DFT results

HSE06 hybrid DFT gives In6Ga2Mn (P-62m) an average DOS within approximately ±0.2 eV of the Fermi level of 0.417 states/eV per atom and a largest local spin magnetic moment μ_spin of 4.506 Bohr magnetons.
DFT (PBEsol) predicts that SbAlNP (P222_1) has an average DOS within approximately ±0.2 eV of the Fermi level of 0.149 states/eV per atom.